formula, space group, system, functional, result
HgIn2S4, I41/amd, "neutral indium vacancy defect (VIn), vs. pure elements, 28 atoms/cell", r2SCAN, defect formation energy 6.04 eV
Al2GaY, P4/mmm, -, MS-B86bl, electronic DOS in a window of about ±0.4 eV centered on the Fermi energy 0.342 states/eV per atom